Calculated properties

* gaseous SnF4(NCMe)⁺, doublet, rearranged, cation of: (acetonitrile)tetrafluorotin: ωB97X-D3(BJ) shortest d(Sn–F) 1.857 Å, Sn-N internuclear distance 2.097 Å
* the gas-phase reaction Si(CH3)3(NHSi(CH3)3) + Si(NH2)4 → Si(CH3)3(NH2) + Si(CH3)3(NHSi(NH2)3), second reactant: a molecular model of an amino group; surface modeled: silicon nitride: ωB97X-D3(BJ) interatomic distance R(Si-N) of the newly created bond in the first product 1.73 Å, Si–N Mayer bond order in the first product (new bond) 1.15, Si Hirshfeld charge (first product) 0.41 e, length of the new silicon–nitrogen bond in the second reaction product 1.72 Å, Mayer bond order (MBO) of the newly formed Si–N bond in the second product 1.11, Hirshfeld partial charge on Si at the reaction center of the second product 0.47 e
* a-In–Ga–Zn–O with cation ratio In:Ga:Zn = 2:2:1, Zn atom (bonded to 4 O; 3.05 Å from the defect) at interstitial H (charge -1; as H on metal; nearest metals Ga at 1.6 Å, Ga at 2.4 Å, Zn at 2.5 Å, Zn at 3.0 Å and In at 3.5 Å): HSE06 on r2SCAN geometries (remark: such values missed their lab check; a learned potential made the glass; usually not the lowest form at this charge; includes a lasting rearrangement of the glass) nuclear quadrupole coupling constant C_Q of ⁶⁷Zn 13.6 MHz
* InF<sub>3</sub>(01-12) facet, reaction In(CH3)* + 2 F* → In vacancy + InF2(CH3)(g) at a top In atom (originally bonded to 6 F), lateral cell area of 1.17 nm²: HSE06-D3(BJ)//r2SCAN+rVV10 (remark: not checked against measurements) energy cost of releasing the etch product from the surface into the gas phase 3.69 eV
* organosilicate glass (SiCOH) with CH3/Si = 1/3 (Si<sub>30</sub>C<sub>10</sub>O<sub>55</sub>H<sub>30</sub> model), reaction Si-O + H2O → Si-OH + H-O of one molecule with one Si-O bond, one typical bond, r = 1.6 Å, θ(Si–O–Si) = 164°, nearest neighbors of attacked Si: 4 O, of leaving O: 2 Si: r2SCAN on r2SCAN+rVV10 geometries (remark: not checked against measurements; the glass is a bond-switching model) ΔE(free molecule + empty glass → pre-reaction complex) -0.23 eV
* α-cristobalite SiO<sub>2</sub>(101) surface with a single-silanol density of 4.9 nm⁻², reaction O-H* + TaCl5 → O-TaCl4* + HCl (first ligand exchange), 1.63 nm² slab cell: ωB97M-V//r2SCAN+rVV10 (remark: r2SCAN+rVV10 missed its lab check on barriers) forward reaction barrier from the adsorbed state 0.46 eV, ΔE<sub>TS</sub> with reactants at infinite separation as reference -0.74 eV, activation energy of the reverse reaction starting from an intermediate 0.42 eV, overall reaction barrier, maximum energy rise from any state to a subsequent state, including product desorption 0.57 eV
* amorphous In-Ga-Zn oxide (In:Ga:Zn = 4:1:1), O atom (bonded to 1 In, 1 Ga and 1 Zn; to 2 In, 1 Ga and 1 Zn without the defect; 3.11 Å from the defect) at an O vacancy holding one H (charge +1; as H on metal; the missing O was bonded to 2 In, 1 Ga and 1 Zn; nearest metals In at 2.1 Å, Ga at 2.1 Å, In at 2.2 Å, Zn at 2.4 Å and Zn at 3.4 Å): LAK on r2SCAN geometries (remark: such values missed their lab check; a learned potential made the glass) nuclear quadrupole coupling constant C_Q of ¹⁷O 3.28 MHz
* tetragonal HfO<sub>2</sub>:Ti (P42/nmc, Ti at 12.5% of cations), epitaxially strained to the (001) plane of the polar phase at 0% biaxial strain, in its own lowest-energy orientation, single Hf<sub>28</sub>Ti<sub>4</sub>O<sub>64</sub> SQS: DFT (r2SCAN) (remark: not checked against measurements; the tetragonal cell is distorted, and is tetragonal only on average) mean electronic dielectric constant 4.86
* MeOH adsorbed on bare amorphous InGaZnO4, coverage 0.86 per nm², intact: r2SCAN+rVV10 (remark: not checked against measurements; one small patch, and a learned potential made the glass) E<sub>slab</sub>+ads − E<sub>slab</sub> − E<sub>ads</sub>,free -1.57 eV
* clean monoclinic ZrO<sub>2</sub>(-111) slab, F atom (bonded to Zr of the surface) of reacted WF6 (split into F5W (on O and Zr) and F (on Zr)), coverage 0.75 × 10¹⁴ cm⁻²: r2SCAN ΔSCF on r2SCAN+rVV10 geometries (remark: not checked against measurements; other products may be lower) F 1s BE shift (reference: F attached to W in WF<sub>6</sub> vapor) -4.87 eV, initial-state contribution to the F 1s core-level shift relative to F bonded to W in gas-phase WF<sub>6</sub> -3.42 eV, final-state effect on the F 1s core-electron binding energy shift from F bonded to W in gaseous WF<sub>6</sub> -1.45 eV
* aqueous conversion of [In(C3H4N2)(OH)(H2O)4]²⁺ (octahedral, singlet, ligand bound by 1 ring N, protonated at ring N) to [In(C3H4N2)(OH)(H2O)5]²⁺ (pentagonal bipyramidal, singlet, ligand bound by 1 ring N, protonated at ring N), balanced by liquid water; ligand, in any protonation state: pyrazole: LC-ωPBE-D3(BJ)/SMD//B3LYP-D4 with no outer waters (remark: not checked against measurements) change in standard Gibbs free energy at 25 °C 23.8 kJ mol⁻¹
* a-In–Ga–Zn–O with cation ratio In:Ga:Zn = 4:2:3, H atom (of a hydroxyl; nearest O at 0.971 and 2.50 Å; its O has Zn at 1.94 Å (which has 4 O), In at 2.15 Å (5 O)) at an O vacancy holding two H (charge +2; as one H on metal and a hydroxyl; the missing O was bonded to 1 In, 1 Ga and 2 Zn; nearest metals Ga at 1.8 Å, Zn at 2.1 Å, In at 2.5 Å, Zn at 2.9 Å and Zn at 3.5 Å): HSE06 on r2SCAN geometries (remark: such values missed their lab check, which had only other elements; a learned potential made the glass) ²H quadrupole coupling constant C_Q 0.292 MHz, quadrupolar asymmetry 0.04